Crystal & Symmetry & Case & Method & Remark & Result \\
\hline
ordered In$_{0.25}$Ga$_{0.75}$P & Cm, no. 8 & - & DFT (PBE) & - & mean electron mass 0.11 electron masses \\
NaLiNb$_{2}$Br$_{12}$ & Pc, no. 7 & nanosheet, 1 monolayer & PBE+D3(BJ) & - & cleavage energy 0.3 J/m² \\
ordered In$_{0.75}$Ga$_{0.25}$Se & Cm, no. 8 & nanosheet, 2 layers thick & PBE+D4 & doubtful & ionization potential 5.6 eV \\
MgH$_{4}$ZnO$_{4}$ & - & nanosheet & DFT (PBE) & - & lattice constant a 3.204 Å; lattice constant b 5.545 Å; height between the outermost atoms 4.016 Å \\
BiSbS3 & C2/m & - & PET-OMAD-S+D3(BJ) (machine-learned potential) & - & volume 23 Å³ per atom \\
VMnAlC & P-6m2 & - & RPBE & doubtful: it includes the strain energy of another functional's geometry & energy of formation -0.3 eV per atom \\
Pb$_{4}$Sn$_{4}$S$_{4}$Te$_{3}$Se & R3m, no. 160 & - & DFT (PBE) & - & volume 30 Å³ per atom \\
WSSe & R3m, no. 160 & nanosheet, 1 monolayer & rSCAN & doubtful: it includes the strain energy of another functional's geometry & energy of formation -0.7 eV per atom \\